Computed values

[optB86b-vdW] K2Sn2S5 in C2/c, neutral Vac_S center (site 3 of 3), 36-atom cell, from the pure elements (remark: doubtful: it includes the strain energy of another functional's geometry): E_form = 1.34 eV
[DFT-HSE06] VGa2Al8 in P-1, (001) surface, 13.9 Å film (remark: doubtful: it includes the strain energy of another functional's geometry): γ_surf = 1.01 J/m^2
[MACE-MPA-0 (machine-learned potential)] ordered RuGe0.125Si0.875 in P4/mmm, neutral Ge_Si center (site 1 of 5), 32-atom cell, from the pure elements: E_form = 0.89 eV
[vdW-DF2] CdZnS2 in Pna21, (110) surface, 10.3 Å film (remark: doubtful: it includes the strain energy of another functional's geometry): γ_surf = 0.67 J/m^2
[DFT-r2SCAN] Zr3CP in Cmcm, (100) surface, 6.9 Å film: work function = 3.24 eV
[r2SCAN+rVV10] perovskite InCrO3(001) surface, 5.2 Å film (remark: not the ground state): maximum local spin moment = 2.486 μ_B
[r2SCAN+SOC] Ti2TaW2N5 in P3m1, neutral Ta_W center (site 2 of 2), 40-atom cell: near-Fermi-level density of states (DOS, window half-width ≈ 0.4 eV) = 0.400 states/eV per atom
[DFT-r2SCAN] ordered Sn0.5Ge0.1875Si0.3125 in Pm, P_Si center (site 3 of 5), 1 in 10: near-Fermi-level density of states (DOS, window half-width ≈ 0.4 eV) = 0.140 states/eV per atom
[DFT-HSE06] NbMnAs(10-10) surface in P-62m, 16.7 Å film (remark: not the ground state; doubtful): work function = 3.90 eV
[DFT-r2SCAN] Ni2GaP(010) surface in P21/c, 8.4 Å film: average nearest-neighbor distance = 2.254 Å, slab thickness d between the centres of the outermost atoms = 7.964 Å, shortest interatomic distance d_min = 2.142 Å
[DFT-HSE06] Sc10Ge4N3 in I4/mmm: near-Fermi-level density of states (DOS, window half-width ≈ 0.4 eV) = 0.495 states/eV per atom
[DFT-PBEsol] theta-Al2Cu in I4/mcm, Na_Al center, 3.12% Na (remark: doubtful): near-Fermi-level density of states (DOS, window half-width ≈ 0.4 eV) = 0.361 states/eV per atom